Simulation summary

- Zr-Mo-Rh compound Zr5MoRh4 (P4/mmm), (101) facet, 12.9 Å film: r2SCAN work function 3.9 eV
- W-Al compound W3Al8 (C2/m), (100) facet, 8.9 Å film: LDA work function 4.3 eV